Simulation summary

a-InGaZnO₄ model prepared by cooling at 270 K/ps, In atom (bonded to 6 O at 2.11 to 2.28 Å), defect-free, melt-quenched sample 8
functional: r2SCAN with semicore states
remark: such values missed their lab check, which had only other elements; a learned potential made the glass
¹¹⁵In quadrupolar coupling constant C_Q: -181 MHz

OH-terminated amorphous SiO₂ (4.1 OH nm⁻²), reaction O-H* + Hf(NMe2)4 → O-Hf(NMe2)3* + HNMe2 (Hf(NMe2)4 = tetrakis(dimethylamido)hafnium) at a full inhibitor layer of acetic acid (bound by AcOH + OH* → C2H3O2* + H2O; 3.4 per nm²), less one molecule per cell,, in-plane cell area 1.45 nm², pressure of the gas 10 Pa
functional: transition-state theory on ωB97M-V//r2SCAN+rVV10
remark: not checked against measurements; from a constrained structure, not a true saddle; one patch of a glass that a learned potential made; the slab has a lower form; with estimated vibrations
lg(r_net / s⁻¹) per site, competing pathways excluded, T = 150 °C: 3.8
lg(r_net / s⁻¹) per site, competing pathways excluded, T = 250 °C: 2.2
lg(r_net / s⁻¹) per site, competing pathways excluded, T = 350 °C: 1.0

oxygen vacancy in amorphous Ga₂O₃, 180-atom supercell, sample 8
functional: DD-PBE0 + transition-state theory with r2SCAN prefactors
remark: a learned potential made the glass; not checked against measurements
log10 of the defect diffusion coefficient in cm²/s for charge state +2 at 100 °C: -20.7
log10 of the defect diffusion coefficient in cm²/s for charge state +2 at 200 °C: -16.7
log10 of the defect diffusion coefficient in cm²/s for charge state +2 at 300 °C: -14.2
log10 of the defect diffusion coefficient in cm²/s for charge state +2 at 400 °C: -12.4

bare Mo(110), intact adsorbed MeSO3H, coverage 0.89 per nm²
functional: r2SCAN on r2SCAN+rVV10 geometries
remark: at best metastable, as a reacted form is lower
electron work function (EWF) with adsorbate: 3.23 eV